PBEsol + Landauer transport predicts that interstitial O at the asymmetric 104° grain boundary (2 -3 5)/(-1 0 -1) in MnP-type NiSi (site ranked 1 of 156 from the most stable by a learned potential, 0.79 solute atoms per nm²) (remark: the same calculation in r2SCAN missed its lab check on pure metals' clean boundaries; may depend on the cell's size; may not be converged) has an additional specific resistance due to the solute of 0.020 fΩ m², a specific resistance (resistance × area) of 1.87 fΩ m², an average probability that an electron coming from the (2 -3 5) grain is reflected of 51.4 %, an average probability that an electron coming from the (-1 0 -1) grain is reflected of 55.1 % and a Landauer conductance per unit area of 0.2840 ×10¹⁵ S/m².
transition-state theory on r2SCAN+rVV10 gives butyl(dimethylamino)dimethylsilane adsorbed on clean TiN (100) facet (supercell area of 1.16 nm²) (remark: not checked against measurements; crowded by its periodic images) an Arrhenius desorption activation energy of the intact molecule at 250 °C of 1.45 eV, a log₁₀ of the Arrhenius prefactor for desorption of the intact molecule, in s⁻¹, at 250 °C of 20.5, a log10 of the molecular desorption rate constant in s⁻¹ at 150 °C of 3.2, a log10 of the molecular desorption rate constant in s⁻¹ at 250 °C of 6.5, a log10 of the molecular desorption rate constant in s⁻¹ at 350 °C of 8.7 and a log10 of the molecular desorption rate constant in s⁻¹ at 450 °C of 10.3.
r2SCAN+rVV10 gives a surface O atom (bonded to Si, and to In of the adsorbate; 0.4 Å below the adsorbate-free surface's top heavy atom; one of 2 alike) beside the adsorbed product of the step O-H* + O-InMe2* → (O)2InMe* + CH4 (earlier: InMe3 binds at O-H and loses Me as CH4) on amorphous SiO2 with 4.1 OH per nm² (coverage 0.69 per nm²) (remark: one small patch, and a learned potential made the glass; the surface is metastable, as it has a lower form; the product may have lower forms) a d_O-Si of 1.60 angstrom and an interatomic distance of the O-In bond (substrate to adsorbate) of 2.01 angstrom.
r2SCAN+rVV10 predicts that the band of the rock of SiH3 bonded to Ge (2 modes per cell) at the reacting site after the step SiH4(g) → SiH3* + H* (at the two atoms of one dimer (bare Si and bare Ge)) on H/Si(001)-(2×1) (fully covered apart from the reacting sites) (simulation cell of 2.4 nm²) (remark: the product may have lower forms) has a harmonic freq. (intensity-weighted avg.) of 509 1/cm and a harmonic wavenumber after deuteration (H → D) of 381 1/cm.
PBEsol gives B_i at the 1/2⟨110⟩ 60° dislocation in aluminum [Fm-3m] (b = 1/2⟨110⟩, line direction ⟨110⟩, slip plane (111), defect spacing of 8.5 Å along the line) a dNN(B) at the dislocation core of 2.18 angstrom, a Loewdin partial charge of the boron atom at the dislocation core of -0.83 e, a distance from the dislocation core center to the most stable site of 1.5 angstrom and a percentage excess in Voronoi volume at its preferred site in the pristine core of 2.8 %.
LAK on r2SCAN geometries predicts that interstitial H (charge 0; as H on metal; nearest metals Zn at 1.8 Å, Zn at 1.9 Å, Ga at 2.5 Å, Zn at 2.8 Å and Ga at 3.2 Å) in InGaZnO4 quenched into the amorphous state at 3 K ps⁻¹ (remark: not checked against measurements; a learned potential made the glass; the structure isn't a minimum in HSE06; this form is never the stable one in HSE06) has a standard deviation of the full EPR spectrum due to In, Ga and H hyperfine splittings of 15.5 mT, a root-mean-square width of the entire electron spin resonance spectrum arising from indium, gallium and hydrogen hyperfine interactions (neglecting the nucleus that broadens it most) of 7.3 mT and a participation ratio (PR) of the spin density as a fraction of a roughly 170-atom cell of 0.041.
PBE0-D3(BJ)//ωB97X-D3(BJ) predicts that the gas-phase reaction e + InClI → InCl + I⁺ + 2e (remark: not checked against measurements) has a thermochemical threshold at 0 K of 11.33 eV.
one-shot HSE06 on r2SCAN+rVV10 orbitals and geometries gives a free-standing (110) film of 4 cation layers cut from non-polar orthorhombic (Pbcn) HfO2 (indexed on a 4.9 × 5.7 × 5.2 Å cell, with 2 H2O taken up on each face per 39 Å² cell) (remark: not checked against measurements; sensitive to the arrangement of H; the k-mesh can miss a band edge) an EA (bulk band edge, mean of both faces) of 1.54 eV.